Computed values

Calculations on In₃GaAlP₅ in Cm, No. 8 (under 2 GPa pressure) with DFT (PBEsol) (remark: doubtful) yield a static permittivity of 12.7.
Calculations on Mg₂Pb₂SnS₅ in R3m, No. 160 with hybrid DFT (HSE06) yield a mean electron mass of 0.32 m_e.